| crystal | space group | method | result |
|---|---|---|---|
| orthorhombic Zn9Pt2Y3 | Immm | DFT-r2SCAN | atomic volume 17.4 Å^3/atom |
| tetragonal Zn3HfSc2 | P4/mmm | DFT-r2SCAN | Sc 3d projected DOS at the Fermi level (states/eV per Sc atom) 1.12; Hf 5d projected DOS at the Fermi level (states/eV per Hf atom) 0.94; Zn 3d projected DOS at the Fermi level (states/eV per Zn atom) 0.017 |
| hexagonal ordered RhZn2Ge0.5Si0.5 | P-6m2 | DFT-r2SCAN | interband contribution to ε_2 at 3 eV 13; interband contribution to ε_2 at 5 eV 11 |
| monoclinic SnPuCl5 | P2_1/m | r2SCAN+rVV10 | enthalpy of formation -1.88 eV atom⁻¹ |